Calculated properties

r²SCAN+U shifted to the HSE06 gap run on NH₆FeAs₂O₈ (No. 2) finished: n at 589 nm along the indicatrix axis 33° from the crystallographic c axis = 1.74, n(589 nm) at 53° from the a axis = 1.78, refractive index at 589 nm in a direction 26° from the b axis = 1.83